Calculated properties

[DFT-PBEsol] CuIn5Se8 [F-43m]: formation energy = -0.5 eV/atom